crystal; space group; system; theory; net spin on all the Cd atoms [electrons]; net spin on all the Ga atoms [electrons]; net spin on all the Li atoms [electrons]; net spin on all the N atoms [electrons]
wurtzite GaN; P63mc; Cd on Ga's site next to interstitial Li, charge +1, spin 1/2, about Cs symmetry; r2SCAN on HSE06 geometries; 0.03; -0.04; 0.00; 1.01